Calculated properties

We ran r²SCAN+rVV10 with HSE06 band edges on Pd_i in orthorhombic Rb2Pd3Se4 [Fddd] (under the most favorable growth conditions for the defect) (remark: further charges may be stable) and found that its formation energy at the VBM for charge state +1 is 0.61 eV and its formation energy at the VBM for charge state 0 is 0.79 eV.
We ran DFT-r2SCAN on the 6H-perovskite Ba3BiRu2O9(010) surface (terminated by a half-occupied layer of Ba2Bi2, with O beneath) and found that its mean tensile surface stress (τ_11 + τ_22)/2 is 1.3 N/m.